DFT results

amorphous gallium-zinc oxide (2:1 Ga:Zn), Zn atom (bonded to 4 O at 1.98 to 2.02 Å), melt-quench model no. 7, without defects
functional: HSE06 on r2SCAN geometries
remark: such values missed their lab check; a learned potential made the glass
⁶⁷Zn quadrupolar coupling constant C_Q: 11.6 MHz